| compound | space group | case | functional | remark | result |
|---|---|---|---|---|---|
| Cs2LuAgCl6 | Fm-3m, no. 225 | neutral Ag-on-Cs antisite, vs. pure elements, 40 atoms/cell | optB88-vdW | doubtful: it includes the strain energy of another functional's geometry | formation enthalpy 5.08 eV |
| YCu2Zn3 | P6/mmm, no. 191 | Y-site Gd, on 1 of 6 sublattice sites | PET-OMat-S (machine-learned potential) | - | substitution energy E_sub 0.09 eV |
| BaPtGa2 | R-3m, no. 166 | (11-20) slab, 6.4 Å thick film | SevenNet-l3i5 (machine-learned potential) | - | surface energy γ 0.69 J/m^2 |
| Y2Co3Ge | P63/mmc | neutral Y vacancy, 36-atom cell | DFT-PBEsol | doubtful | DOS near E_F (about ±0.4 eV) 1.109 states/eV per atom; spin polarisation in the vicinity of the Fermi level -0.82 %; net spin magnetization integrated over the cell 0.326 μ_B; largest local magnetic moment (spin contribution) 0.660 μ_B |
| CsRb2Mg12As9 | Cmmm, no. 65 | - | DFT (LDA) | doubtful: it includes the strain energy of another functional's geometry | energy of mixing ΔE_mix (reference states: CsMg4As3 and RbMg4As3, both in space group P4/mmm) 0.639 meV/atom |
| RuPdGa2 | Fm-3m, no. 225 | (110) slab, 4.3 Å thick film | DFT-r2SCAN | - | surface energy γ 1.39 J/m^2 |
| AgPtCu10 | I4/mmm, no. 139 | - | EAM (force field) | - | atomic volume 12.5 Å^3/atom |
| TaNbO5 | P2/m, no. 10 | neutral Nb self-interstitial, 28-atom supercell | SCAN | doubtful: the moment doesn't fit the electron count, so bands are partly filled on this k-mesh | net spin magnetization integrated over the cell 1.582 μ_B; largest local magnetic moment (spin contribution) 0.925 μ_B |
| Hf2Zr3Rh3 | Immm, no. 71 | (100) slab, 8.5 Å thick film | DFT-r2SCAN | doubtful: it includes the strain energy of another functional's geometry | surface energy γ 2.13 J/m^2 |
| LaAsTe | Pnma | - | WC | doubtful: it includes the strain energy of another functional's geometry | heat of formation -1.33 eV per atom |
| Sr5Ca2 | C2/m, no. 12 | Ca-site Hf, on 1 of 8 sublattice sites | DFT-HSE06 | - | substitution energy E_sub 3.01 eV |
| δ-MoN | P63mc | La substituting for Mo (site 1 of 2), 1 in 16 | WC | - | DOS near E_F (about ±0.4 eV) 0.440 states/eV per atom |
| PtNi2B | Cmcm, no. 63 | - | DFT-r2SCAN | - | lattice parameter along the a axis 2.834 Å; unit-cell edge length b 8.366 Å; c-axis lattice parameter 7.043 Å; mass per unit volume 12.86 g cm⁻³; average nearest-neighbor distance ⟨d_NN⟩ 2.065 Å; avg. distance from Pt to its 15 NNs 2.624 Å |
| Sc2CoAl3 | P6_3/mmc, no. 194 | neutral Al-on-Co antisite, 36-atom supercell | DFT-PBEsol | - | DOS near E_F (about ±0.4 eV) 0.742 states/eV per atom |
| RuWO5 | Amm2, no. 38 | (110) slab, 5.4 Å thick film | DFT-HSE06 | - | calculated E_g 1.26 eV |
| Y8As4PSe3 | R-3m, no. 166 | - | DFT-PBEsol | - | DOS near E_F (about ±0.4 eV) 0.286 states/eV per atom |